HfSiO4 in I41/amd, Y on Hf's site next to Y on Hf's site, in its lowest form at each charge; HSE06 (remark: not checked against measurements); relaxation volume in charge state 0: 18.7 Å3
Al3 Ni2 in P-3m1, V_Al–Ar complex, lowest among the symmetry-inequivalent Al sites, Ar coordinated by 5 Al + 2 Ni, host Ni relaxed off ideal positions; r2SCAN (remark: rough, from a coarse k-mesh); relaxation volume: 9.8 Å3